Computed values

Compound & Symmetry & Method & Result \\
\hline
monoclinic Pd7In5 & C2/m, No. 12 & r2SCAN & mean Bader basin volume (Pd) 18.7 Å³; mean Bader basin volume (In) 16.5 Å³ \\
tetragonal NbNi5Cu2 & I4/mmm, No. 139 & r2SCAN & absorption of a small sphere in water (400 to 700 nm) 11 μm²/μm³; absorption of a small sphere in water (700 to 1350 nm) 2.9 μm²/μm³ \\
HfRhAs & Pnma & r2SCAN & permittivity at 633 nm (ε1) 9.9; permittivity at 633 nm (ε2) 25 \\
hexagonal Hf4ZnC2As & P-6m2, No. 187 & r2SCAN & field gradient Vzz (Zn) -12.0 ×10²¹ V/m²; field gradient's asymmetry (Zn) 0.00; quadrupole coupling size (Zn) 35.5 MHz; highest NQR line (Zn) 10.7 MHz; field gradient Vzz (C) 0.12 ×10²¹ V/m²; field gradient's asymmetry (C) 0.00 \\